* CrNi6Ag (P4/mmm): r2SCAN meta-GGA electrons per atom (filled shells, Cr 3d) 5.1, band centre from the Fermi level (filled shells, Cr 3d) -2.52 eV, electrons per atom (filled shells, Ni 3d) 8.8, band centre from the Fermi level (filled shells, Ni 3d) -1.96 eV, electrons per atom (filled shells, Ag 4d) 9.8, band centre from the Fermi level (filled shells, Ag 4d) -5.40 eV
* Ag2Br2F (Pnma): r2SCAN meta-GGA electrons per atom (filled shells, Ag 4d) 9.7, band centre from the Fermi level (filled shells, Ag 4d) -2.65 eV, electrons per atom (filled shells, Br 4p) 5.4, band centre from the Fermi level (filled shells, Br 4p) -2.52 eV, electrons per atom (filled shells, F 2p) 5.7, band centre from the Fermi level (filled shells, F 2p) -3.41 eV
* Sb2CNH3F14 (P21/m): r2SCAN+rVV10 electrons per atom (filled shells, Sb 5s) 0.6, band centre from the valence band top (filled shells, Sb 5s) -6.79 eV, electrons per atom (filled shells, Sb 5p) 0.8, band centre from the valence band top (filled shells, Sb 5p) -3.43 eV, electrons per atom (filled shells, C 2p) 1.2, band centre from the valence band top (filled shells, C 2p) -6.69 eV
* C34H22N6O14Zn4 (P-1): r2SCAN+rVV10 electrons per atom (filled shells, N 2p) 3.3, band centre from the valence band top (filled shells, N 2p) -5.48 eV, electrons per atom (filled shells, H 1s) 0.7, band centre from the valence band top (filled shells, H 1s) -6.04 eV
* Ag4SeTe (Amm2): r2SCAN meta-GGA electrons per atom (filled shells, Se 4p) 4.9, band centre from the Fermi level (filled shells, Se 4p) -3.44 eV
* CoGa2Ta6 (P-62m): r2SCAN meta-GGA electrons per atom (filled shells, Ta 5d) 4.0, band centre from the Fermi level (filled shells, Ta 5d) -2.21 eV, electrons per atom (filled shells, Co 3d) 7.8, band centre from the Fermi level (filled shells, Co 3d) -2.59 eV, electrons per atom (filled shells, Ga 4s) 1.1, band centre from the Fermi level (filled shells, Ga 4s) -7.31 eV
* AgAu4Y5 (P4/mmm): r2SCAN meta-GGA electrons per atom (filled shells, Y 4d) 2.1, band centre from the Fermi level (filled shells, Y 4d) -2.48 eV, electrons per atom (filled shells, Ag 4d) 9.7, band centre from the Fermi level (filled shells, Ag 4d) -5.21 eV, electrons per atom (filled shells, Au 5d) 9.6, band centre from the Fermi level (filled shells, Au 5d) -5.05 eV
* MoSn2Ti3 (Cmmm): r2SCAN meta-GGA electrons per atom (filled shells, Sn 5p) 3.0, band centre from the Fermi level (filled shells, Sn 5p) -3.42 eV
* Br8CsTl2Zr (P2/m): r2SCAN+rVV10 electrons per atom (filled shells, Cs 5p) 6.0, band centre from the Fermi level (filled shells, Cs 5p) -7.64 eV, electrons per atom (filled shells, Tl 6s) 2.0, band centre from the Fermi level (filled shells, Tl 6s) -3.96 eV, electrons per atom (filled shells, Tl 6p) 0.8, electrons per atom (filled shells, Zr 4d) 2.5
* AcBrTe (Pnma): r2SCAN+rVV10 electrons per atom (filled shells, Ac 6d) 1.8, electrons per atom (filled shells, Ac 5f) 0.4, band centre from the valence band top (filled shells, Ac 5f) -2.70 eV, electrons per atom (filled shells, Te 5s) 1.7, band centre from the valence band top (filled shells, Te 5s) -9.93 eV, electrons per atom (filled shells, Te 5p) 4.5
* C16H13N3S2 (P21): r2SCAN+rVV10 electrons per atom (filled shells, C 2p) 2.8, band centre from the valence band top (filled shells, C 2p) -4.91 eV, electrons per atom (filled shells, H 1s) 0.7, band centre from the valence band top (filled shells, H 1s) -5.76 eV, electrons per atom (filled shells, N 2p) 3.6, band centre from the valence band top (filled shells, N 2p) -3.87 eV
* RbS3Ta (P21/m): r2SCAN+rVV10 electrons per atom (filled shells, Rb 4p) 6.0, band centre from the valence band top (filled shells, Rb 4p) -10.17 eV, electrons per atom (filled shells, Ta 5d) 3.6, electrons per atom (filled shells, S 3p) 4.6, band centre from the valence band top (filled shells, S 3p) -2.20 eV
* Ga3IrSi2Y3 (P-62m): r2SCAN meta-GGA electrons per atom (filled shells, Ga 4p) 2.2, band centre from the Fermi level (filled shells, Ga 4p) -3.87 eV, electrons per atom (filled shells, Si 3p) 3.0, band centre from the Fermi level (filled shells, Si 3p) -3.09 eV
* K3CmBr6 (P21/c): r2SCAN+rVV10 electrons per atom (filled shells, K 3p) 6.0, band centre from the valence band top (filled shells, K 3p) -11.92 eV, electrons per atom (filled shells, Cm 6d) 1.8, electrons per atom (filled shells, Cm 5f) 7.1, band centre from the valence band top (filled shells, Cm 5f) -1.68 eV, electrons per atom (filled shells, Br 4p) 5.6
* CoPd2Se4 (Imma): r2SCAN meta-GGA electrons per atom (filled shells, Co 3d) 7.7, band centre from the Fermi level (filled shells, Co 3d) -1.84 eV, electrons per atom (filled shells, Pd 4d) 8.9, band centre from the Fermi level (filled shells, Pd 4d) -3.34 eV, electrons per atom (filled shells, Se 4p) 4.3, band centre from the Fermi level (filled shells, Se 4p) -3.91 eV
* Ni2Rh2GeSi (P4mm): r2SCAN meta-GGA electrons per atom (filled shells, Ni 3d) 8.9, band centre from the Fermi level (filled shells, Ni 3d) -2.03 eV, electrons per atom (filled shells, Rh 4d) 8.5, band centre from the Fermi level (filled shells, Rh 4d) -2.44 eV, electrons per atom (filled shells, Ge 4s) 1.4, band centre from the Fermi level (filled shells, Ge 4s) -9.77 eV
* Ba3GeO4 (Pmn21): r2SCAN meta-GGA electrons per atom (filled shells, Ba 5p) 5.9, band centre from the valence band top (filled shells, Ba 5p) -11.54 eV, electrons per atom (filled shells, Ge 4s) 1.4, band centre from the valence band top (filled shells, Ge 4s) -5.39 eV, electrons per atom (filled shells, Ge 4p) 1.5, band centre from the valence band top (filled shells, Ge 4p) -2.79 eV
* BiCrGaO6 (P42nm): r2SCAN meta-GGA electrons per atom (filled shells, Ga 4p) 0.7, band centre from the valence band top (filled shells, Ga 4p) -4.37 eV, electrons per atom (filled shells, Cr 3d) 3.9, band centre from the valence band top (filled shells, Cr 3d) -2.95 eV, electrons per atom (filled shells, O 2p) 4.9, band centre from the valence band top (filled shells, O 2p) -3.06 eV
* AgCoTeO6 (Cc): r2SCAN+U electrons per atom (filled shells, Ag 4d) 9.4, band centre from the valence band top (filled shells, Ag 4d) -2.71 eV, electrons per atom (filled shells, Co 3d) 6.9, band centre from the valence band top (filled shells, Co 3d) -3.68 eV, electrons per atom (filled shells, Te 5s) 0.7, band centre from the valence band top (filled shells, Te 5s) -9.90 eV
* IrLa6Rh2Te3 (C2/m): r2SCAN+rVV10 electrons per atom (filled shells, La 5d) 2.0, band centre from the Fermi level (filled shells, La 5d) -2.58 eV, electrons per atom (filled shells, La 4f) 0.2, band centre from the Fermi level (filled shells, La 4f) -2.12 eV, electrons per atom (filled shells, Rh 4d) 8.4, band centre from the Fermi level (filled shells, Rh 4d) -2.32 eV
* HfSc2Zr (R3m): r2SCAN meta-GGA electrons per atom (filled shells, Sc 3d) 1.8, band centre from the Fermi level (filled shells, Sc 3d) -1.09 eV, electrons per atom (filled shells, Hf 5d) 3.1, band centre from the Fermi level (filled shells, Hf 5d) -1.29 eV, electrons per atom (filled shells, Zr 4d) 3.2, band centre from the Fermi level (filled shells, Zr 4d) -1.21 eV
* AcNiSi3 (I4mm): r2SCAN meta-GGA electrons per atom (filled shells, Si 3p) 2.7, band centre from the Fermi level (filled shells, Si 3p) -3.92 eV
* FeO8RbS2 (P-3): r2SCAN+U electrons per atom (filled shells, O 2p) 4.9, band centre from the valence band top (filled shells, O 2p) -2.81 eV
* AlFe5Zr4 (P4/mmm): r2SCAN meta-GGA electrons per atom (filled shells, Zr 4d) 3.2, band centre from the Fermi level (filled shells, Zr 4d) -2.16 eV, electrons per atom (filled shells, Fe 3d) 6.9, band centre from the Fermi level (filled shells, Fe 3d) -1.87 eV, electrons per atom (filled shells, Al 3p) 2.4, band centre from the Fermi level (filled shells, Al 3p) -3.63 eV